Task: estimate the r²SCAN result for Al (aluminium) (space group Fm-3m, No. 225) (in uniaxial strain normal to (100), lateral lattice held).
Answer: small-strain constrained modulus 144 GPa

Task: estimate the r²SCAN result for LiNbO3 (space group R3c) (LiNbO3-type structure, in uniaxial strain normal to (0001), lateral lattice held).
Answer: small-strain constrained modulus 242 GPa

Task: estimate the r²SCAN result for MoSi2 (moly disilicide) (space group I4/mmm, No. 139) (C11b structure, in uniaxial strain normal to (100), lateral lattice held).
Answer: small-strain constrained modulus 422 GPa

Q: What does r²SCAN give for Al2O3 (aluminum(III) oxide) (space group R-3c, No. 167) (corundum-type structure, in uniaxial strain normal to (11-20), lateral lattice held)?
A: The small-strain constrained modulus is 505 GPa.